Simulation summary

zinc-blende ZnS(110), with one H2S for each top Zn, a third of them split into SH and H, band of the S-H stretch of SH bonded to Zn (one mode per cell) at the reacting site before the step S-H* + MoO2Cl2 → S-MoO2Cl* + HCl, 1.2 nm² cell by DFT-PBEsol → d_avg of the bonds involved in the stretching mode 1.358 Å
α-cristobalite SiO2(101) surface with 4.9 single silanol groups per nm², band of the Si-O stretch of O bonded to Hf and Si (mixed with the Hf-O stretch of O bonded to Hf and Si; one mode per cell) at the reacting site before the step O-Hf(C5H5)(NMe2)2* → O-HfH(C5H5)(NMe2)* + MeN=CH2 (earlier: HfCp(NMe2)3 binds at O-H and loses NMe2 as HNMe2), cell area 1.6 nm² by DFT-PBEsol → d_avg of the bonds involved in the stretching mode 1.612 Å
otherwise H-covered Si(110), band of the antisymmetric C-H stretch of CH3 bonded to Si (2 modes per cell) at the reacting site after the step Ga(CH3)3(g) → Ga(CH3)2* + CH3* (at two bonded surface atoms (bare Si and bare Si)), 1.3 nm² cell by r²SCAN+rVV10 (remark: the product may have lower forms) → d_avg of the bonds involved in the stretching mode 1.093 Å, axial component of the bond's Cartesian interatomic force constant 30.2 eV/Å²
β-Si3N4(0001) functionalized with NH2 at 6.0/nm² and NH at 6.0/nm², band of the less bonded N-H stretch of hydrogen-bonded NH2 bonded to Hf and Si (one mode per cell) at the reacting site before the step N-HfCl3* + NH3 → N-HfCl2(NH2)* + HCl (earlier: HfCl4 binds at N-H and loses Cl as HCl), cell area 1.5 nm² by rev-vdW-DF2 → d_avg of the bonds involved in the stretching mode 1.027 Å